When V2O in P-3m1, no. 164 is calculated with r2SCAN, the average DOS within approximately ±0.2 eV of the Fermi level is 0.649 states/eV per atom and the Fermi-surface average of vF is 2.706 10⁵ m/s.

We ran HSE03+SOC on BaTaO3 in Pm-3m and found that its average DOS within approximately ±0.2 eV of the Fermi level is 0.202 states/eV per atom.

We ran TASK on Tl3H2F in Immm, no. 71 (pressurized to 1.5 GPa) and found that its average DOS within approximately ±0.2 eV of the Fermi level is 0.041 states/eV per atom.

When Ti5Cu3 in Im-3m is calculated with PBEsol, the average DOS within approximately ±0.2 eV of the Fermi level is 1.646 states/eV per atom, the polycrystalline shear modulus in the Voigt-Reuss-Hill approximation is 24.42 GPa, the VRH-averaged elastic modulus E is 69.13 GPa, the elastic stiffness constant C11 is 153.3 GPa, the elastic stiffness constant C12 is 126.8 GPa and the elastic stiffness constant C44 is 36.80 GPa.

When TaTi2SiC4 in P3m1 (-2.4% uniaxial strain along [0001]) is calculated with HSE06, the average DOS within approximately ±0.2 eV of the Fermi level is 0.188 states/eV per atom, the strain energy Es is 4.961 meV/atom and the uniaxial stress σ (positive in tension) is -5.060 GPa.

When RhPt2 in Immm is calculated with HSE06, the average DOS within approximately ±0.2 eV of the Fermi level is 1.245 states/eV per atom and the Fermi-surface average of vF is 4.500 10⁵ m/s.

When Nb2H in C2/m, no. 12 is calculated with N12, the average DOS within approximately ±0.2 eV of the Fermi level is 0.577 states/eV per atom and the Fermi-surface average of vF is 4.885 10⁵ m/s.

We ran vdW-DF-cx on Pd2Cu2InSn in I4mm, no. 107 (+0.8% (110) biaxial strain) and found that its average DOS within approximately ±0.2 eV of the Fermi level is 0.395 states/eV per atom.

We ran PBEsol+SOC on V2Pt in Fmmm, no. 69 and found that its average DOS within approximately ±0.2 eV of the Fermi level is 1.201 states/eV per atom.

We ran SCAN on MgAgAl4 in C2/m, no. 12 and found that its average DOS within approximately ±0.2 eV of the Fermi level is 0.356 states/eV per atom.

When TiNbWAl in P4mm, no. 99 (pressurized to 2.5 GPa) is calculated with vdW-DF3-opt2, the average DOS within approximately ±0.2 eV of the Fermi level is 0.551 states/eV per atom and the Fermi-surface average of vF is 2.824 10⁵ m/s.

When Ag4RhCu in I422, no. 97 is calculated with HSE06, the average DOS within approximately ±0.2 eV of the Fermi level is 0.270 states/eV per atom.